Computed values

Q: What does PBEsol on rescaled r2SCAN geometries give for a freestanding 0.67 nm thick membrane with (110) surface orientation, made of cubic Mo (space group Im-3m) (3-atomic-layer slab, ordered H adsorption on the top side at a coverage of 7.1 × 10¹⁴ atoms/cm²)?
A: The density of states at the Fermi level (per atom of the conductor) is 0.979 states/(eV atom).

Task: estimate the LAK on r2SCAN geometries result for a Zn atom (with a share of the trapped electrons; neighbours O at 1.91 and 1.97 Å; nearest metal In at 2.61 Å; 3.76 Å from the defect) at interstitial H (charge -1; as a hydroxyl; nearest metals Zn at 2.4 Å, Zn at 2.4 Å, Zn at 2.6 Å, Ga at 2.7 Å and Ga at 2.8 Å) in amorphous indium gallium zinc oxide with an atomic ratio of In:Ga:Zn = 1:3:6 (remark: such values missed their lab check; a learned potential made the glass; metals trap two of the electrons, and in HSE06 such forms are almost never as stable as charge +1; includes a lasting rearrangement of the glass).
Answer: quadrupole coupling C_Q of ⁶⁷Zn 42.1 MHz and field-gradient asymmetry η 0.35

Q: What does r2SCAN give for silicon-on-calcium-site plus calcium monovacancy pair in orthorhombic CaSi (space group Cmcm) (remark: not checked against measurements; a lower path may exist; uses lower magnetic states in which it wasn't relaxed)?
A: The migration volume (along a) is 3.0 Å³, the Vineyard attempt frequency (along a) is 7.0 THz and the magnitude of the saddle's imaginary frequency (along a) is 2.8 THz.

Q: What does r2SCAN on HSE06 geometries give for a V_O-V_Si pair in alpha-quartz SiO2 (space group P3221) (spin-1/2 center with charge -1 and roughly C1 symmetry)?
A: The net spin on all the O atoms is 0.98 electrons and the net spin on all the Si atoms is 0.01 electrons.